DFT results

## cubic niobium (Im3̄m), +1.5% equibiaxial strain in (001), other strain components zero
r²SCAN+SOC results
N(E) within ~0.2 eV of E_F: 1.497 states/eV per atom
average v_F: 5.600 10⁵ m/s
strain-induced change in total energy: 9.303 meV atom⁻¹
mean biaxial stress (tension positive): 5.244 GPa

## CdSnSb2 (R3m), -4.5% biaxial strain in the (0001) plane, other dimensions held
GGA-PBEsol results
N(E) within ~0.2 eV of E_F: 0.202 states/eV per atom
average v_F: 5.590 10⁵ m/s
strain-induced change in total energy: 51.28 meV atom⁻¹
mean biaxial stress (tension positive): -5.726 GPa

## orthorhombic TaNb₂C₃ (Immm)
GGA-PBEsol results
N(E) within ~0.2 eV of E_F: 0.322 states/eV per atom

## orthorhombic CoPdNiSi₆ (Imm2)
SCAN results
N(E) within ~0.2 eV of E_F: 0.143 states/eV per atom

## tetragonal PbSb (P4/mmm)
GGA-PBEsol results
N(E) within ~0.2 eV of E_F: 0.617 states/eV per atom

## rocksalt indium nitride
TPSS results
N(E) within ~0.2 eV of E_F: 0.013 states/eV per atom
energy relative to wurtzite: 112.5 meV atom⁻¹

## trigonal Sr₂VSnS₆ (P3̄m1), under 1.5 GPa
GGA-PBEsol results
N(E) within ~0.2 eV of E_F: 0.333 states/eV per atom
spin polarization near the Fermi level: 93.06 %
largest on-site spin moment: 1.046 μ_B

## orthorhombic TaV₂CN₂ (Amm2), -2.4% equibiaxial strain in (001), other strain components zero
GGA-PBE results
N(E) within ~0.2 eV of E_F: 0.570 states/eV per atom
strain-induced change in total energy: 30.23 meV atom⁻¹
mean biaxial stress (tension positive): -21.83 GPa

## monoclinic ZrTiSe₂Te₂ (P2/m)
PBE+D3(BJ) results
N(E) within ~0.2 eV of E_F: 0.300 states/eV per atom

## rhombohedral MgSnBi₂ (R3m)
r²SCAN results
remark: doubtful
N(E) within ~0.2 eV of E_F: 0.140 states/eV per atom

## trigonal Si₂GeSn (P3m1)
r²SCAN results
N(E) within ~0.2 eV of E_F: 0.051 states/eV per atom

## hexagonal ReSSe (P6̄m2), with the lattice vectors of WSSe
GGA-PBEsol results
N(E) within ~0.2 eV of E_F: 0.879 states/eV per atom
spin polarization near the Fermi level: 6.74 %
largest on-site spin moment: 0.138 μ_B